Simulation summary

formula & symmetry & system & theory & distance from the C atom to its nearest neighbour, O (charge +2) [Å] \\
\hline
alpha-stannous oxide & P4/nmm & interstitial C atom & hybrid DFT (HSE06) & 1.28 \\